DFT results

amorphous SiO2 with 4.1 OH per nm², reaction [C4H12NSi]* + Ru(C6H6)(chd) → [C4H12NSi]Ru(C6H6)* + chd (Ru(C6H6)(chd) = (benzene)(1,3-cyclohexadiene)ruthenium) at a full inhibitor layer of bis(dimethylamino)dimethylsilane (bound by SiMe2(NMe2)2 + H* → SiC4H12N* + C2H7N; 2.1 per nm²), less one molecule per cell,, 1.45 nm² cell; ωB97M-V//r2SCAN+rVV10 (remark: not checked against measurements; a spectator ligand has slipped on or left its metal; an unconfirmed saddle; one patch of a glass that a learned potential made; the reference layer relaxed to a lower form; the slab has a lower form); E$_{TS}$ relative to the separated reactants: 1.98 eV; E$_{a}$ from the adsorbed state: 2.92 eV
aqueous wet-etch step in which water, with help from H$_{3}$PO$_{4}$, breaks the Si-O bond of the low-k OSG model Si(CH$_{3}$)$_{2}$(OH)-OSiH$_{3}$, 3 added explicit waters, c(etchant) = 1 mol/L, along the associative path; ωB97M-V/C-PCM//B3LYP-D4 (remark: this method missed its lab check); complexation free energy at 25 °C (reactant complex minus separated reactants): 28.2 kJ/mol; Gibbs energy change at 25 °C on going from the separated reactants to transition state 1 (Si-O formation accompanied by 2 H transfers): 107.0 kJ/mol; G(adduct intermediate) − G(separated reactants) at 25 °C: 104.7 kJ/mol; ΔG(TS2, Si–O cleavage + H transfer) vs. separated reactants at 25 °C: 104.0 kJ/mol; Gibbs free energy change from the separated reactants to the product complex at 25 °C: 20.9 kJ/mol
amorphous InGaZnO$_{4}$ (quenching rate = 3 K/ps) with one O atom replaced by N, where the host O had bonds of 1.82 Å to Ga, 1.91 Å to Zn and 2.07 Å to In; hybrid DFT (HSE06) (remark: a learned potential made the glass; not checked against measurements, and a related check on crystals missed; a single hole may be bound too weakly; one site in one model); donor ionization energy (0/+): 0.94 eV; transition level ε(-/0) measured down from the CBM: 0.29 eV; transition level ε(0/+) measured from the VBM: 1.63 eV; acceptor ionization energy (-/0): 2.28 eV
clean Mo(110) versus NH$_{2}$-terminated AlN(0001) with one quarter of the top Al atoms carrying NH$_{3}$ instead, initial uptake of MoO2Cl2 after the inhibitor butanal (100 Pa; a full layer wherever it stays), precursor supplied at 10 Pa; transition-state theory on rev-vdW-DF2//r2SCAN+rVV10 (no better than guessing on published processes) (remark: this method missed its lab check on sticking probabilities; first steps on ideal surfaces, not a film's selectivity; the limits are for a further step that takes 1 s or no time; this approach missed its lab check on selectivity; uptake on AlN is rough; uptake on Mo(110) is rough); lower limit of the common logarithm of the Mo(110)-to-AlN uptake-rate ratio at 250 °C: -9.6; lower limit of the common logarithm of the Mo(110)-to-AlN uptake-rate ratio at 400 °C: -7.3; lower limit of the common logarithm of the Mo(110)-to-AlN uptake-rate ratio at 550 °C: -7.4; upper limit of log10 of the uptake rate on Mo(110) over that on AlN at 250 °C: -6.4; upper limit of log10 of the uptake rate on Mo(110) over that on AlN at 400 °C: -4.8; upper limit of log10 of the uptake rate on Mo(110) over that on AlN at 550 °C: -3.7
bare copper(111), RuO4 adsorbed on a full inhibitor layer of aniline (bound by aniline → C6H6N* + ½ H2; 5.4 per nm²), simulation cell cross-section 1.48 nm²; transition-state theory on r2SCAN+rVV10 (remark: not checked against measurements; with estimated vibrations); Arrhenius activation energy for molecular desorption (250 °C): 0.52 eV; lg(A/s⁻¹) for desorption of the undissociated molecule, T = 250 °C: 15.4; decadic logarithm of the molecular desorption rate constant in s⁻¹ at 150 °C: 9.2; decadic logarithm of the molecular desorption rate constant in s⁻¹ at 250 °C: 10.4; decadic logarithm of the molecular desorption rate constant in s⁻¹ at 350 °C: 11.2
intermediate minimum on the potential energy surface for the gas-phase ligand exchange Ta(CH$_{3}$)$_{3}$Cl$_{2}$ + BH$_{3}$ → TaH(CH$_{3}$)$_{2}$Cl$_{2}$ + BH$_{2}$CH$_{3}$, singlet state, after bond formation but before bond cleavage; ωB97X-D3(BJ); scissile Ta–C bond distance: 2.38 Å; Mayer bond index of the Ta-C bond that the reaction cleaves: 0.38; scissile B–H bond distance: 1.28 Å; Mayer bond index of the B-H bond that the reaction cleaves: 0.49; r(Ta–H) for the bond made in the reaction: 1.92 Å; Mayer bond order (MBO) of the Ta–H bond created during the reaction: 0.43
Mg-Ge co-doped wurtzite GaN with 8.33% Mg and 8.33% Ge on the cation sites, σ = 0, monodomain, single SQS configuration, Ga$_{40}$Mg$_{4}$Ge$_{4}$N$_{48}$; hybrid DFT (HSE06) (remark: not checked against measurements); C$_{11}$: 350 GPa; C$_{12}$: 128 GPa; C$_{13}$: 95 GPa; C$_{33}$: 372 GPa; C$_{44}$: 96 GPa
LaPt$_{5}$ in P6/mmm, after r2SCAN structural relaxation; LAK; ρ₀λ product along a (constant mean free path approximation): 15.0 ×10⁻¹⁶ Ω m²; (ρ₀λ)_c, constant mean free path: 7.08 ×10⁻¹⁶ Ω m²; resistivity-mean free path product ρλ in the constant-λ approximation (from the orientationally averaged conductivity): 10.9 ×10⁻¹⁶ Ω m²
reaction Mo((CH3)3CN)2(N(CH3)2)2* → Mo((CH3)3CN)2(N(CH3)2)* + N(CH3)2* on Mo(110) precovered with 3.4 N(CH3)2 per nm², cell cross-section 1.75 nm^2; rev-vdW-DF2 (remark: this method missed its lab check on clean surfaces' barriers; it binds differently on the clean surface); change in apparent activation energy relative to the clean surface, both measured from the gas phase: 4.27 eV
otherwise H-covered Si(001)-2×1, reaction B(CH3)3(g) → B(CH3)2* + CH3* (dissociative adsorption) at the two atoms of one dimer (bare Si and bare Si), 2.36 nm² cell; transition-state theory on RPBE//r2SCAN+rVV10 (remark: r2SCAN+rVV10 missed its lab check on barriers); log10(r/s⁻¹) per free site from the gas at 1 Torr and 400 °C: -4.0; log10(r/s⁻¹) per free site from the gas at 1 Torr and 600 °C: -3.1; log10(r/s⁻¹) per free site from the gas at 1 Torr and 800 °C: -2.4; log10(r/s⁻¹) per free site from the gas at 1 Torr and 1000 °C: -2.0
[In(H$_{2}$O)$_{6}$]³⁺ + C$_{2}$H$_{2}$N$_{3}$⁻ ⇌ [In(C$_{2}$H$_{3}$N$_{3}$)(OH)(H$_{2}$O)$_{4}$]²⁺ + H$_{2}$O in water, ligand, in any protonation state: 1,2,3-triazole; DLPNO-CCSD(T)/CBS//B3LYP-D4 plus ωB97M-V/SMD solvation with no outer waters (remark: the same calculation in ωB97M-V/SMD missed its lab check; the method's mean absolute error on like measurements is 9.5 log units); log₁₀ K$_{bind}$ (25 °C): 15.8
zinc-blende SiGe, Cd incorporated on the Si sublattice, chemically ordered alloy, total spin moment of 2 μ_B in the 0 charge state and 1 μ_B in the -1 charge state; HISS (remark: the spin is unsure; from an extrapolated curve; such barriers missed their lab check, and real ones can be far lower); ΔE$_{b}$ for electron capture, q = 0 (classical, from potential energy curves along the configuration coordinate): 0.81 eV
Ta at the Σ5 [001] symmetric tilt grain boundary with (210) boundary plane in fcc Rh, substitutional solute on the Rh site, 1.24 atoms nm⁻²; DFT (r2SCAN); minimum Ta–Rh separation: 2.60 Å; Bader partial charge on the Ta solute: 1.62 e; dilation normal to the GB plane relative to the clean GB: 0.02 Å
the reaction Mo(NH2)(HF)F2* → Mo(NH2)F2* + HF* on Mo/N-terminated β-Mo2N(001); harmonic transition-state theory on rev-vdW-DF2 (remark: this method missed its lab check on barriers); log10 k$_{f}$(200 °C) in s⁻¹: 10.8; log10 k$_{f}$(300 °C) in s⁻¹: 11.1; log10 k$_{f}$(400 °C) in s⁻¹: 11.4; common logarithm of the rate constant of the back reaction in s⁻¹ per site, at 300 °C and unit coverages: 9.1
vitreous TiO$_{2}$, reaction Ti-O + HF → Ti-F + H-O of one molecule with one Ti-O bond, in the product formed at one 1.88 Å bond chosen for its low-lying saddle point, between the attacked Ti (bonded to 6 O) and the leaving O (bonded to 3 Ti, at 94° and 131° to the bond); r2SCAN+rVV10 (remark: a learned potential made the glass; other bonds change too; the attacked bond doesn't fully break); QTAIM charge of the attacked Ti center: 2.34 e; partial charge (Bader) on the leaving O: -1.29 e; atoms-in-molecules (AIM) net charge of the molecule's fluorine: -0.66 e; Bader charge q(H) of the transferred atom: 0.66 e
a shorted capacitor of wurtzite Al0.67Sc0.33N (0001) on Pt(111) and under Ti-ended TiN(111), 8 cation planes thick, ordered alloy with zigzag chains of the rarer cation, fcc Pt and rock-salt TiN strained to fit the film, abrupt single-domain model, polarized toward the top interface, at the interface that the polarization points away from; r2SCAN+rVV10 (remark: not checked against measurements; the top electrode is strained by up to 5.6%); surface density of contacts between the film's Al and the electrode's Pt: 21.7 per nm²; d$_{min}$(Al_film–Pt_electrode): 3.01 Å; average length of interfacial contacts between Al atoms of the film and Pt atoms of the electrode: 3.05 Å
otherwise H-covered Ge(001)-2×1, with its top layer of Si, band of the Si-Cl stretch of Cl bonded to Si (one mode per cell) at the reacting site before the step Cl* + H* → HCl(g) (with both atoms from the first of two neighbouring top atoms that aren't dimerised (SiH-Cl and SiH-H); each site atom also has an outer H), 2.6 nm² cell; rev-vdW-DF2; harmonic frequency: 503 cm⁻¹
gaseous GaMe2(NMe3), name: dimethyl(trimethylamine)gallium; binary-encounter-Bethe (BEB) theory on Hartree-Fock orbitals with an ωB97M-V threshold (remark: not checked against measurements); electron-impact ionization rate constant (Maxwellian EEDF, T$_{e}$ = 2 eV): 1.7e-15 m³/s; electron-impact ionization rate constant (Maxwellian EEDF, T$_{e}$ = 3 eV): 7.3e-15 m³/s; electron-impact ionization rate constant (Maxwellian EEDF, T$_{e}$ = 5 eV): 3.3e-14 m³/s; electron-impact ionization rate constant (Maxwellian EEDF, T$_{e}$ = 10 eV): 1.5e-13 m³/s
polar orthorhombic (Pca21) HfO2 with Gd on 6.25% of the cation sites and Ta on 6.25% of the cation sites, stress-free, one quasi-random Hf28Gd2Ta2O64 cell, uniform polarization reversal with the polar and spacer layers swapping roles; DFT (PBEsol) (remark: not checked against measurements; another path to the same state is lower); energy barrier for polarization reversal: 77.5 meV per formula unit
β-Si$_{3}$N$_{4}$, defect pair of C incorporated on the N sublattice and a N monovacancy, charge -1, spin 1/2, on the N site with 3 Si at a mean 1.73 Å and the N site with 3 Si at a mean 1.74 Å, about Cs symmetry, nucleus: Si with 3 N at 1.75 to 1.77 Å, with the most spin; r2SCAN on HSE06 geometries (remark: the isotropic part lacks core polarization); ²⁹Si isotropic hyperfine coupling constant: -887 MHz; b(²⁹Si) (A∥ = a + 2b): -46.7 MHz
CF$_{2}$O* dissociation to CFO* + F* at the (0001) surface of ruthenium; rev-vdW-DF2 (remark: not checked against measurements); reaction energy at infinite separation of the adsorbed species: -0.89 eV
orthorhombic Sb2Se3 in Pnma, Er on Sb's site, on the 4c site with 6 Se neighbours at a mean 2.95 Å; r2SCAN+rVV10 with HSE06 band edges; zero-phonon line for electron capture in charge state +2: 0.84 eV; reorganisation energy λ for electron capture by a centre of charge +2: 0.96 eV; average vibrational quantum for electron capture by a centre of charge +2: 9 meV; lower-bound estimate of the Huang–Rhys parameter S for electron trapping in charge state +2: 101.6; classical activation energy for non-radiative electron capture by a centre of charge +2: 0.00 eV
one Pt atom on suspended single-layer 1H-MoSe$_{2}$ containing one Mo vacancy, as adsorbed, periodic sheet model with 80 atoms; r2SCAN+rVV10; HOMO energy relative to the vacuum level on the atom's side: -5.19 eV; lowest unoccupied eigenvalue aligned to the electrostatic vacuum potential on the atom's side: -4.58 eV
Al-doped wurtzite Ga$_{0.75}$Sc$_{0.25}$N with Al on 33.3% of cation sites, stress-free, Ga$_{20}$Al$_{16}$Sc$_{12}$N$_{48}$ SQS supercell, one configuration; DFT-LDA (remark: the same calculation in HSE06 missed its lab check); calculated bandgap (counting any defect levels): 3.18 eV